* ordered Sn0.25Si0.75O2 [P2/m], uniaxial ε_[001] = +1.5%, ε_⊥ = 0: PBEsol lowest optical phonon at the zone centre (negative if imaginary) 171.8 cm⁻¹, mean electronic relative permittivity 3.820, long-wavelength refractive index (mean over directions) 1.954
* Sr2ZrTiO6 [Amm2], initial space group Amm2: rigid-ion Morse (force field) (remark: doubtful) lowest optical phonon at the zone centre (negative if imaginary) 93.26 cm⁻¹
* CuNbWO6 [R3]: SevenNet-0 (machine-learned potential) lowest optical phonon at the zone centre (negative if imaginary) 50.26 cm⁻¹
* C11b WSi2, -2.4% [001] uniaxial strain: PET-MAD-S 1.6 (machine-learned potential) lowest optical phonon at the zone centre (negative if imaginary) 270.5 cm⁻¹